DFT results

fluorine diffusion along the coincidence-site-lattice interface between iridium (111) and titanium-terminated TiN(111) (16:13 surface unit cells, twist angle 13.9°, in-plane strain in TiN of 0.8% and 0.8%) was studied in PBEsol (remark: the same calculation in r2SCAN missed its lab check; an idealized interface), where its F_i migration barrier, [-101] direction equals 2.10 eV and its F_i migration barrier, [1-21] direction equals 2.10 eV.
Within TASK on r2SCAN+rVV10 geometries, a ferroelectric Pca2_1 Hf0.5Zr0.5O2(111) film sandwiched between Ru(0001) electrodes under short-circuit conditions (6 cation planes thick, ordered alloy, hcp Ru strained to fit the film, abrupt single-domain model, polarization counted from cubic fluorite, with Mo in place of all the outermost cations and 1 O added for each outermost cation at its top interface, at the top electrode) (remark: the same calculation in r2SCAN+rVV10 missed its lab check; rough, as the potential in the film isn't linear; includes any change in the interface's bonding) is found to have an electron barrier change ΔΦn upon polarization switching (away from the electrode minus toward it) of 0.17 eV.
The etch step (*Ge)(*GeCl)(*Si)SiCl → the surface without it + SiCl2(g) (SiCl2 leaving, with its neighbour's Cl; once the site has reacted with 1 Cl2) on clean Si0.5Ge0.5(100)-p(2×2) with buckled dimers (supercell cross-section 1.22 nm²) was studied in rev-vdW-DF2//r2SCAN+rVV10 (remark: r2SCAN+rVV10 missed its lab check on barriers; for the first to leave a perfect terrace; one random arrangement of the alloy; the products lie above the transition state; the saddle covers only part of the step), where its E_act equals 1.36 eV and its max(E_later − E_earlier) over all pairs of states on the reaction pathway, desorption included equals 3.68 eV.
An In atom (bonded to 6 O; 2.90 Å from the defect) at interstitial H (charge -1; as a hydroxyl; nearest metals In at 2.4 Å, In at 2.6 Å, In at 2.6 Å, In at 2.9 Å and In at 2.9 Å) in am-In2O3 was studied in r²SCAN (remark: such values missed their lab check, which had only other elements; a learned potential made the glass; it may ionize in a larger cell; metals trap two of the electrons, and in HSE06 such forms are almost never as stable as charge +1; includes a lasting rearrangement of the glass), where its QCC C_Q for In-115 equals 276 MHz and its ηQ equals 0.31.
Within HSE06 ΔSCF on r2SCAN+rVV10 geometries, a C atom (in C2H6Al; bonded to 3 H and Al; C-Al 2.02 Å) of reacted AlMe3 (split into C2H6Al (on O) and CH3 (on Zn)) on hydroxylated wurtzite ZnO(0001) (5.6 bridging OH/nm²) (adsorbed at an areal density of 0.92/nm²) (remark: its lab check passed, but had no case like this; the slab has an unscreened polarization field; the slab's own field lowers the top's lines by roughly 0.2 eV against the substrate's; other products may be lower) is found to have a C 1s core ionization energy (relative to the vacuum level of the surface with no adsorbate, calibrated using one experimental peak) of 286.68 eV.
An O atom (neighbours Zn at 1.93 Å (which has 4 O), Zn at 1.94 Å (4 O), Zn at 1.95 Å (4 O), Zn at 1.97 Å (4 O)) in amorphous oxide of Ga and Zn in the atomic ratio 1:5 (pristine, quenched model 7, 1 eV broadening, energies calibrated against the measured ZnO peak) was studied in r2SCAN with a full core hole (remark: such values missed their lab check; a learned potential made the glass), where its O K-edge absorption threshold (taken at a cross-section of 0.25 Mb) equals 532.49 eV, its spectral centroid Ec of the oxygen K-edge absorption in the range 528 to 548 eV equals 538.57 eV and its position of the only O K-edge absorption peak equals 536.4 eV.
Within B3LYP-D4/C-PCM with no outer waters, aqueous [Co(C6H5N3)(OH)(H2O)4]²⁺ (octahedral, singlet, ligand bound by 1 ring N, protonated at ring N; ligand, in any protonation state: benzotriazole) is found to have a Co–N(ring) bond length of 1.912 Å, a Co–O distance to the hydroxido ligand of 1.835 Å, a length of the shortest Co–OH₂ bond of 1.929 Å and a maximum Co–O distance to coordinated water of 1.984 Å.
adsorbed H2O on Ru(0001) bearing 1.3 preadsorbed 2,3-dimethylbutadiene (dmbd) molecules per nm² (1.59 nm² cell, dmbd: 2,3-dimethylbutadiene) was studied in r2SCAN+rVV10//rev-vdW-DF2 (remark: the same calculation in rev-vdW-DF2 missed its lab check on clean surfaces), where its ΔE_ads (negative for stable adsorption) equals -0.70 eV.
Cr_Y in rhombohedral YOF (R-3m) was studied in r2SCAN with HSE06 band edges (remark: less sure for a partly filled d or f shell; the host's gap may be too narrow; this method missed its lab check), where its ε(2+/+) − Ev equals 1.48 eV, its Ec − ε(2+/+) equals 5.16 eV, its ε(+/0) − Ev equals 3.09 eV, its Ec − ε(+/0) equals 3.55 eV, its ε(0/−) − Ev equals 3.94 eV and its Ec − ε(0/−) equals 2.70 eV.
The reaction H2(g) + Cl* → H* + HCl(g) (exchange with a surface group; the molecule's H atom bonds to the surface group's Cl atom, and the rest of the molecule stays on the surface) at a surface Ga atom on otherwise clean GaAs(111)A-2×2 (next to an H-covered As atom, in-plane cell area 1.66 nm²) was studied in HSE06-D3(BJ)//r2SCAN+rVV10 (remark: not checked against measurements), where its activation barrier relative to the adsorbed state equals 0.98 eV, its ETS relative to separated reactants equals 0.87 eV, its reverse activation energy from an intermediate equals 0.64 eV and its max(Ej − Ei) over all states i and later states j of the reaction path, including the desorbed state equals 1.30 eV.
Within r2SCAN+rVV10 on r2SCAN geometries, one impact of a neutral 25 eV Ar atom on GaN(0001) with three Cl for every four top Ga atoms (θi = 0°, b = 1.42 Å from Cl at +1.8 Å and 0.16 Å from Ga at −0.1 Å relative to the top, T_slab = 0 K, at max force on the projectile) (remark: not checked against measurements; one trajectory, not a mean) is found to have a potential energy V (zero for the slab at rest with the projectile far away) of 10.90 eV.
Within HSE06, Cu on Al's site in rhombohedral LaAlO3 (R-3c) (net spin 1 μB at charge -1 and 0 μB at charge -2) is found to have an ε(−/2−) − Ev of 4.27 eV and an Ec − ε(−/2−) of 1.19 eV.
Within harmonic transition-state theory on RPBE//rev-vdW-DF2, the dissociation of adsorbed SiCl2I into adsorbed SiCl2 and I on Ni/Si-terminated NiSi(010) (b < a < c setting) is found to have a log10 of the forward rate constant in s⁻¹ at 200 °C of 11.2, a log10 of the forward rate constant in s⁻¹ at 300 °C of 11.5, a log10 of the forward rate constant in s⁻¹ at 400 °C of 11.7 and a log10(k_rev/s⁻¹) at 300 °C, per site at unit coverages of 5.4.
Within HSE06 on r2SCAN geometries, an O atom (bonded to 4 In at 2.12 to 2.40 Å) in amorphous oxide of In and Zn in the atomic ratio 2:1 (undefected host, quenched structure no. 4) (remark: such values missed their lab check; a learned potential made the glass; the sign means little, as η is near 1) is found to have a ¹⁷O quadrupole coupling C_Q (eQV_zz/h) of 2.44 MHz.
An O atom (of a hydroxyl; neighbours Zn at 2.17 Å (which has 4 O), In at 2.20 Å (5 O), In at 2.34 Å (3 O); H at 1.009 Å; 1.01 Å from the defect) at interstitial H (charge -1; as a hydroxyl; nearest metals Zn at 2.2 Å, In at 2.4 Å, In at 2.5 Å, In at 2.7 Å and In at 3.1 Å) in amorphous In-Zn oxide (In:Zn = 5:1) was studied in LAK ΔSCF on r2SCAN geometries (remark: a learned potential made the glass; the structure isn't a minimum in HSE06; it may ionize in a larger cell; metals trap two of the electrons, and in HSE06 such forms are almost never as stable as charge +1; includes a lasting rearrangement of the glass; without the cell's charged background, about 0.2 eV higher per unit of positive charge), where its ΔBE(O 1s) relative to the O mean in the defect-free film equals 1.34 eV.
A Ru atom (bonded to 6 C, and to 4 Rh of the surface) of intact adsorbed RuCp2 on adsorbate-free Rh(111) (adsorbed at an areal density of 1.01/nm²) was studied in r2SCAN ΔSCF on r2SCAN+rVV10 geometries (remark: not checked against measurements; partly dissociated, with a bond stretched by over 18%; at best metastable, as a reacted form is lower; less sure for a transition metal in a compound), where its core-level Ru 3d5/2 binding-energy shift (relative to Ru bonded to 10 C in gaseous RuCp2, after adding the adsorbate-free surface's work function) equals -0.88 eV, its initial-state part of the Ru 3d5/2 shift (relative to Ru bonded to 10 C in gaseous RuCp2, after adding the adsorbate-free surface's work function) equals 2.34 eV and its final-state (screening) part of the Ru 3d5/2 shift (relative to Ru bonded to 10 C in gaseous RuCp2, after adding the adsorbate-free surface's work function) equals -3.22 eV.